Computed values

GGA-PBEsol run on W diffusion along the symmetrical [1-10] tilt boundary (Σ = 3, (112) boundary plane) in body-centred cubic Mo (remark: the same calculation in r2SCAN missed its lab check) finished: energy of the substitutional W above the most stable state of W there = 0.00 eV, energy of the pair of substitutional W and a vacancy on Mo sites above the most stable state of W there = 2.68 eV